{"formula": "TiHf₂Se₃Te₃", "sg": "Cm, monoclinic", "case": "nanosheet, 2-layer", "xc": "DFT-r2SCAN", "vacuum work function [eV]": 4.96}
{"formula": "IrPd", "sg": "P4/mmm", "case": "(110) surface, 7.8 Å film", "xc": "DFT-PBE", "E_surf [J m⁻²]": 2.09}
{"formula": "Si₄C", "sg": "I4̄m2, tetragonal", "xc": "PET-OMat-S (machine-learned potential)", "E_f [eV/atom]": 0.23}
{"formula": "ZnCd₂MgS₄", "sg": "P3m1, trigonal", "case": "Fe replacing Zn, on 1 of 4 sublattice sites", "xc": "DFT-r2SCAN", "largest atomic spin magnetic moment [μB]": 3.444}
{"formula": "PtTiSi", "sg": "Pnma, orthorhombic", "case": "As replacing Si, doped with 25% arsenic", "xc": "DFT-PBE", "remark": "doubtful", "total magnetic moment per cell [μB]": 0.019, "largest atomic spin magnetic moment [μB]": 0.004}
{"formula": "LiSiNO", "sg": "Pca21", "case": "neutral N vacancy, 32-atom cell, from the pure elements", "xc": "PW91", "remark": "doubtful: it includes the strain energy of another functional's geometry", "formation energy [eV]": 5.46}
{"formula": "BiSnSbTe₄", "sg": "R3̄m, rhombohedral", "case": "nanosheet, 1L", "xc": "DFT-HSE06", "remark": "doubtful", "electron affinity χ [eV]": 4.21}
{"formula": "Cd₆Se₃Te₂S", "sg": "Cm, monoclinic", "xc": "DFT-PBEsol", "average distance d_avg from Te to the 4 nearest atoms [Å]": 2.784, "average distance d_avg from S to the 4 nearest atoms [Å]": 2.536}